Simulation summary

- pristine TiN(100) against an amorphous SiO2 surface carrying 4.1 OH groups per nm², initial uptake of W(CO)6 after the inhibitor (dimethylamino)trimethylsilane (100 Pa; a layer with a one-molecule gap in each cell wherever it stays), gas-phase precursor at a pressure of 10 Pa: transition-state theory on rev-vdW-DF2//r2SCAN+rVV10 (no better than guessing on published processes) (remark: this method missed its lab check on sticking probabilities; first steps on ideal surfaces, not a film's selectivity; one patch of a glass that a learned potential made; the limits are for a further step that takes 1 s or no time; the slab has a lower form; this approach missed its lab check on selectivity; uptake on SiO2 is rough) lower limit of log10 of the uptake rate on TiN(100) over that on SiO2 at 150 °C 14.1, lower limit of log10 of the uptake rate on TiN(100) over that on SiO2 at 250 °C 8.7, upper limit of lg(R_TiN(100)/R_SiO2) at T = 150 °C 19.8, upper limit of lg(R_TiN(100)/R_SiO2) at T = 250 °C 16.5